At the rev-vdW-DF2 with spin-orbit coupling level, multilayer MoS₂ (N = 4 layers) in AbA/BcB/CaC/AbA registry (sites lettered from the bottom, anions in capitals) (remark: not checked against measurements) shows a VBM at Γ relative to the vacuum level above of -5.623 eV, a layer 1 character of the valence-band maximum (bottom layer = 1) of 4 %, a layer 2 character of the valence-band maximum (bottom layer = 1) of 26 %, a layer 3 character of the valence-band maximum (bottom layer = 1) of 50 %, a layer 4 character of the valence-band maximum (bottom layer = 1) of 20 % and an energy of the conduction band bottom at 0.53 of the Γ-to-K line with the top-side vacuum level set to zero of -4.686 eV.

At the rev-vdW-DF2 with spin-orbit coupling level, untwisted double-layer WS₂ with staggered AbA BcB stacking order (sites lettered from the bottom, anions in capitals) (remark: not checked against measurements) shows a VBM at Γ relative to the vacuum level above of -5.576 eV, a layer 1 character of the valence-band maximum (bottom layer = 1) of 46 %, a layer 2 character of the valence-band maximum (bottom layer = 1) of 54 %, an energy of the conduction band bottom at 0.53 of the Γ-to-K line with the top-side vacuum level set to zero of -4.301 eV, a layer-projected weight of the conduction band minimum (CBM) on layer 1 from the bottom of 62 % and a layer-projected weight of the conduction band minimum (CBM) on layer 2 from the bottom of 38 %.